First-principles data

Calculations on the O site occupied by H in a stack of amorphous HfO2 between two Ti3AlC(001) contacts (interface 1, 1.8 Å from the electrode's outermost plane, site bonded to 1 Al and 2 Hf, 7.2×10¹³ /cm²) with HSE06 hybrid DFT (remark: one site in one model; run without spin; only its sign was checked against measurements) yield an electron barrier shift (positive for an increase in effective work function) of -0.06 eV.

With HSE06 hybrid DFT, we obtain for O on N's site in a stack of amorphous Ta2O5 between TiN(001) electrodes (in the electrode's outer plane at interface 1, at a site bonded to 1 Ta + 5 Ti, 8.6×10¹³ per cm²) (remark: one site in one model; the oxide holds a little charge at the Fermi level; only its sign was checked against measurements) an electron barrier shift (positive for an increase in effective work function) of -0.21 eV.

With HSE06 hybrid DFT, we obtain for an O vacancy in a stack of amorphous Al2O3 between TaN(001) electrodes with 4.8 more O per nm² (4.1 Å from the electrode's outer plane at interface 1, in the amorphous Al2O3, at a site bonded to 3 Al, 8.0×10¹³ per cm²) (remark: one site in one model; includes a wider rearrangement of the stack; only its sign was checked against measurements) an electron barrier shift (positive for an increase in effective work function) of -0.06 eV.

With HSE06 hybrid DFT, we obtain for substitutional C on the O site in the TiN(001)/m-HfO2(010)/TiN(001) MIM stack, O-rich by 7.5 per nm² (interface 1, 1.0 Å from the electrode's outermost plane, site bonded to 1 Hf and 1 Ti, 9.4×10¹³ /cm²) (remark: one site in one model; the defect moves or rebonds away from this site; only its sign was checked against measurements) an electron barrier shift (positive for an increase in effective work function) of -0.11 eV.

With GGA-PBEsol, we obtain for C on O's site in a stack of monoclinic ZrO2(010) between TiN(001) electrodes with 5.5 more O per nm² (0.8 Å from the electrode's outer plane at interface 1, at a site bonded to 1 Ti + 2 Zr, 9.2×10¹³ per cm²) (remark: one site in one model; the defect moves or rebonds away from this site; includes another atom's leaving its site; includes a wider rearrangement of the stack; only its sign was checked against measurements) an electron barrier shift (positive for an increase in effective work function) of 0.12 eV.

With GGA-PBEsol, we obtain for one La atom replacing Mo in the Mo(110)/a-SiO2/Mo(110) structure with 1.8 added O per nm² (interface 1, 1.6 Å from the electrode's outermost plane, site bonded to 6 Mo and 2 O, 8.9×10¹³ /cm²) (remark: one site in one model; the defect moves or rebonds away from this site; includes a wider rearrangement of the stack; only its sign was checked against measurements) an electron barrier shift (positive for an increase in effective work function) of -0.55 eV.

Calculations on Al on Hf's site in a stack of amorphous HfO2 between TaN(001) electrodes (2.4 Å from the electrode's outer plane at interface 1, at a site bonded to 1 N + 6 O, 8.0×10¹³ per cm²) with GGA-PBEsol (remark: one site in one model; includes another atom's leaving its site; includes a wider rearrangement of the stack; only its sign was checked against measurements) yield an electron barrier shift (positive for an increase in effective work function) of -0.02 eV.

With LAK, we obtain for interstitial O in a stack of amorphous Al2O3 between Mo(110) electrodes with 6.2 more O per nm² (3.5 Å from the electrode's outer plane at interface 1, in the amorphous Al2O3, 8.9×10¹³ per cm²) (remark: one site in one model; the defect moves or rebonds away from this site; only its sign was checked against measurements) an electron barrier shift (positive for an increase in effective work function) of 0.33 eV.

Calculations on F on O's site in a stack of amorphous SiO2 between Ru(0001) electrodes with 1.1 more O per nm² (2.4 Å from the electrode's outer plane at interface 1, at a site bonded to 1 Ru + 1 Si, 10.5×10¹³ per cm²) with HSE06 hybrid DFT (remark: one site in one model; run without spin; only its sign was checked against measurements) yield an electron barrier shift (positive for an increase in effective work function) of -0.48 eV.

With LAK, we obtain for C_O in an amorphous-Al2O3 stack between W(110) electrodes carrying 6.2×10¹⁴ additional O per cm² (interface 1, 1.2 Å from the electrode's outermost plane, site bonded to 1 Al and 3 W, 8.8×10¹³ /cm²) (remark: one site in one model; only its sign was checked against measurements) an electron barrier shift (positive for an increase in effective work function) of 0.22 eV.

With GGA-PBEsol, we obtain for N_O in an amorphous-SiO2 stack between W(110) electrodes carrying 1.8×10¹⁴ additional O per cm² (interface 1, 1.3 Å from the electrode's outermost plane, site bonded to 1 Si and 2 W, 8.8×10¹³ /cm²) (remark: one site in one model; only its sign was checked against measurements) an electron barrier shift (positive for an increase in effective work function) of -0.01 eV.

With HSE06 hybrid DFT, we obtain for interstitial H in a stack of amorphous HfO2 and amorphous SiO2 between TiN(001) electrodes with 1.7 more O per nm² (3.2 Å inside the electrode from interface 1 (with the amorphous HfO2), 8.6×10¹³ per cm²) (remark: one site in one model; only its sign was checked against measurements) an electron barrier shift (positive for an increase in effective work function) of -0.02 eV.

With LAK, we obtain for N_i in the W(110)/a-HfO2/W(110) stack with 6.2 excess O per nm² (distance to the outermost electrode plane 1.3 Å, interface 1, sheet density 8.8×10¹³ cm⁻²) (remark: one site in one model; includes a wider rearrangement of the stack; only its sign was checked against measurements) an electron barrier shift (positive for an increase in effective work function) of 0.12 eV.

Calculations on H_int in a W/o-Hf0.5Zr0.5O2/W capacitor with (001)-oriented electrodes (distance to the outermost electrode plane 1.5 Å, interface 2, sheet density 7.5×10¹³ cm⁻²) with HSE06 hybrid DFT (remark: one site in one model; only its sign was checked against measurements) yield an electron barrier shift (positive for an increase in effective work function) of -0.04 eV.

With GGA-PBEsol, we obtain for O interstitial in a TiN(001)/amorphous Al2O3/TiN(001) stack (distance to the outermost electrode plane 2.0 Å, interface 2, sheet density 8.6×10¹³ cm⁻²) (remark: one site in one model; includes a wider rearrangement of the stack; only its sign was checked against measurements) an electron barrier shift (positive for an increase in effective work function) of 0.06 eV.

Calculations on substitutional Al_Ti in a TiN(111)/o-Hf0.5Zr0.5O2/TiN(111) stack (electrode surface layer at interface 1, site coordination 3 N + 1 O + 1 Zr, 6.3×10¹³/cm²) with HSE06 hybrid DFT (remark: one site in one model; includes another atom's leaving its site; the oxide holds a little charge at the Fermi level; run without spin; only its sign was checked against measurements) yield an electron barrier shift (positive for an increase in effective work function) of 0.04 eV.

Calculations on interstitial H in a TaC(001)/m-HfO2(001)/TaC(001) stack (distance to the outermost electrode plane 1.9 Å, interface 1, sheet density 7.5×10¹³ cm⁻²) with r2SCAN meta-GGA (remark: one site in one model; only its sign was checked against measurements) yield an electron barrier shift (positive for an increase in effective work function) of 0.13 eV.

Calculations on interstitial N in a stack of monoclinic HfO2(010) between Pt(111) electrodes (1.2 Å from the electrode's outer plane at interface 1, 9.4×10¹³ per cm²) with LAK (remark: one site in one model; run without spin; only its sign was checked against measurements) yield an electron barrier shift (positive for an increase in effective work function) of 0.04 eV.

With r2SCAN meta-GGA, we obtain for the Y_Hf defect in a Mo(110)/monoclinic HfO2(010)/Mo(110) capacitor (O excess of 5.6 nm⁻²) (site in the monoclinic-phase HfO2 film with 7 O bonds, 3.0 Å from the electrode's outermost plane at interface 1, 9.4×10¹³ cm⁻²) (remark: one site in one model; includes another atom's leaving its site; another form of the defect shifts it differently; only its sign was checked against measurements) an electron barrier shift (positive for an increase in effective work function) of 0.05 eV.